Compound  System  Method  Remark  ¹⁷O NMR quadrupolar coupling parameter C_Q [MHz]  EFG tensor asymmetry
amorphous InGaZnO4 of low density (5.24 g/cm³)  O atom (bonded to 1 In and 2 Zn; to 2 In and 2 Zn without the defect; 3.13 Å from the defect) at an O vacancy holding two H (charge 0; as two H on metals; the missing O was bonded to 1 In, 1 Ga and 1 Zn; nearest metals Ga at 1.7 Å, Zn at 1.8 Å, In at 2.7 Å, Zn at 2.8 Å and In at 3.5 Å)  r²SCAN  such values missed their lab check; a learned potential made the glass  3.89  0.68